First-principles data

Calculations on antifluorite CMg2 (+3% biaxial strain in the (001) plane) with vdW-DF-cx yield an energy relative to the unstrained cell of 19.70 meV/atom and a mean in-plane stress, positive in tension of 6.988 GPa.